Simulation summary

transition-state theory on r2SCAN+rVV10 gives bis(cyclopentadienyl)cobalt adsorbed on a full inhibitor layer of aniline (bound by aniline → C6H6N* + ½ H2; 5.4 per nm²) on bare Cu(111) (1.48 nm² cell) (remark: not checked against measurements; with estimated vibrations) a Arrhenius activation energy of molecular desorption (250 °C) of 0.47 eV, a log10 of the prefactor of molecular desorption in s⁻¹ (250 °C) of 16.5, a log10 of the rate constant of molecular desorption in s⁻¹ (150 °C) of 10.9, a log10 of the rate constant of molecular desorption in s⁻¹ (250 °C) of 12.0 and a log10 of the rate constant of molecular desorption in s⁻¹ (350 °C) of 12.7.
DFT-r2SCAN gives cleavage on the (111) plane of RhAl (space group Pm-3m) (cut between atomic planes 0.86 Å apart, with Al outermost on one side and Rh on the other) a rigid separation energy (at a rigid opening of 0.15 Å) of 0.136 J/m², a rigid separation energy (at a rigid opening of 0.3 Å) of 0.462 J/m², a rigid separation energy (at a rigid opening of 0.45 Å) of 0.881 J/m², a rigid separation energy (at a rigid opening of 0.6 Å) of 1.335 J/m², a rigid separation energy (at a rigid opening of 0.8 Å) of 1.942 J/m² and a rigid separation energy (at a rigid opening of 1.05 Å) of 2.646 J/m².
DD-RSH-CAM predicts that Ru substituting for Si in N$_2$OSi$_2$ (space group #36) (remark: less sure for a partly filled d or f shell; the host's gap may be too wide) has a transition level above valence band (-2/-3) of 6.60 eV and a transition level below conduction band (-2/-3) of 1.51 eV.
ωB97M-V//ωB97X-D3(BJ) gives gaseous HfMeF (name: fluoro(methyl)hafnium) (remark: the spin-orbit correction may lower a closed shell slightly too much) a Hf 6s share of the orbital emptied by vertical ionization of 60 %, a Hf 5d share of the orbital emptied by vertical ionization of 30 %, a share of the orbital emptied by vertical ionization that lies outside the free atoms' occupied shells of 7 % and a root-mean-square radius of the orbital emptied by vertical ionization of 1.8 Å.
ωB97M-V//r2SCAN+rVV10 predicts that the reaction Si-H* + BuSH → Si-SBu* + H2 (BuSH = butanethiol) on dimerized Si(100)-(2×1) surface saturated with one H atom per dimer atom (supercell area of 1.18 nm²) (remark: r2SCAN+rVV10 missed its lab check on barriers) has an activation barrier (from the adsorbed state) of 2.01 eV and a transition-state energy (relative to the separated reactants) of 1.53 eV.
a collision-limit estimate on ωB97M-V//PBE0-D3(BJ) predicts that the gas-phase reaction Cu(allyl) → Cu + allyl (remark: not checked against measurements) has a log10 of an upper bound on the high-pressure rate constant in s⁻¹ (200 °C) of -3.8, a log10 of an upper bound on the high-pressure rate constant in s⁻¹ (300 °C) of -0.4 and a log10 of an upper bound on the high-pressure rate constant in s⁻¹ (400 °C) of 1.9.
scalar-relativistic PBE0 predicts that the Mg–Cd pair (neutral atoms, isolated) (state: lowest found, energy reference: free atoms) (remark: not checked against measurements) has an interaction energy (0.2 Å apart) of 10387.9 eV, an interaction energy (0.25 Å apart) of 6380.8 eV, an interaction energy (0.3 Å apart) of 4206.1 eV, an interaction energy (0.35 Å apart) of 2935.7 eV, an interaction energy (0.4 Å apart) of 2098.9 eV and an interaction energy (0.45 Å apart) of 1512.0 eV.
optB88-vdW//rev-vdW-DF2 gives SiSiSi on the (211) surface of iridium (remark: the same calculation in rev-vdW-DF2 missed its lab check; an adsorbate's atoms are at most weakly bonded to each other) a formation energy (against SiH4(g) and H2(g)) of -5.85 eV.
ωB97X-D3(BJ) gives gaseous MnOCl2⁺ (quintet, rearranged, cation of: dichlorooxomanganese) a Mn-O distance of 1.795 Å and a shortest Mn-Cl distance of 2.069 Å.
scalar-relativistic r2SCAN gives the B–W pair (neutral atoms, isolated) (lowest-lying state found, rV(r)/(Z_1Z_2) in atomic units) (remark: not checked against measurements; lacks spin-orbit coupling, which matters here) a screening function (0.7 Å apart) of 0.0247, a screening function (0.8 Å apart) of 0.0166, a screening function (0.9 Å apart) of 0.0111, a screening function (1 Å apart) of 0.00732, a screening function (1.1 Å apart) of 0.00473 and a screening function (1.2 Å apart) of 0.00295.
DFT-r2SCAN gives an In atom (bonded to 6 O; 2.55 Å from the defect) at interstitial H (charge -1; as a hydroxyl; nearest metals In at 2.5 Å, In at 2.5 Å, In at 2.8 Å, Zn at 2.8 Å and In at 3.0 Å) in a-InGaZnO$_4$ obtained at a quenching rate of 270 K ps⁻¹ (remark: not checked against measurements; a learned potential made the glass; metals trap two of the electrons, and in HSE06 such forms are almost never as stable as charge +1; without the cell's charged background, about 0.2 eV higher per unit of positive charge; with the core hole its sign may differ) an initial-state In 1s binding-energy shift (relative to its element's mean in the defect-free film) of -0.09 eV and an initial-state In 1s binding-energy shift (relative to the same atom without the defect) of -0.04 eV.
B2GP-PLYP-D3(BJ)//ωB97X-D3(BJ) gives gaseous CHBr2 (name: dibromomethyl radical) (remark: not checked against measurements) a vertical ionization energy of 8.25 eV, a vertical electron affinity of 0.55 eV, an adiabatic electron affinity of 1.62 eV and an anion vertical detachment energy of 2.64 eV.
HSE06 on r2SCAN geometries gives an O vacancy (charge +1; the missing O was bonded to 2 In and 1 Ga; nearest metals Ga at 1.9 Å, In at 2.2 Å, In at 2.6 Å, In at 3.5 Å and In at 3.7 Å) in In-Ga-Zn oxide (amorphous, 3:1:1 metal atomic ratio) (remark: not checked against measurements; a learned potential made the glass; it may ionize in a larger cell; this form is never the stable one in HSE06) a standard deviation of the whole ESR pattern from In, Ga and H hyperfine splittings of 113.2 mT, a standard deviation of the whole ESR pattern from In, Ga and H hyperfine splittings (without the nucleus that adds most) of 56.8 mT and a participation ratio of the spin (as a share of a cell of about 170 atoms) of 0.043.
HSE06+rVV10 on r2SCAN+rVV10 geometries gives one Ru atom on free-standing graphene with a single C vacancy, at 4% biaxial tension (remark: the same calculation in r2SCAN+rVV10 missed its lab check) a binding energy (at its deepest site, against the free atom, positive if bound) of 9.18 eV, an energy relative to the free atom (at the transition state for passing through) of -7.04 eV, an energy relative to an adatom on the pristine sheet (at its deepest site) of -7.30 eV and an energy relative to an adatom on the pristine sheet (at the transition state for passing through) of -5.17 eV.
rev-vdW-DF2 predicts that CH$_3$CH$_2$CH$_2$(ads) → CH$_3$CH$_2$CH(ads) + H(ads) on the Ni(111) surface has a C-H distance in the transition state (breaking bond) of 1.64 Å, a magnitude of the transition state's imaginary frequency (rigid slab) of 822 cm-1, a net Bader charge on the adsorbate in the transition state of -0.31 e and a zero-point correction to the forward barrier of -0.11 eV.
r2SCAN ΔSCF on r2SCAN+rVV10 geometries gives a surface Ru atom (bonded to 9 Ru, and to F of the adsorbate; 0.1 Å above the adsorbate-free surface's top heavy atom; one of 7 alike) beside the adsorbed product of the step MoF6 → MoF5* + F* on adsorbate-free Ru (0001) facet (coverage = 0.99/nm2) (remark: its lab check passed, but had no case like this; the product may have lower forms) a core-level Ru 3d5/2 binding energy (from the Fermi level, calibrated to one measured line) of 279.77 eV, a core-level Ru 3d5/2 binding-energy shift (relative to the substrate's own line) of -0.22 eV, an initial-state part of the Ru 3d5/2 shift (relative to the substrate's own line) of -0.16 eV and a final-state (screening) part of the Ru 3d5/2 shift (relative to the substrate's own line) of -0.06 eV.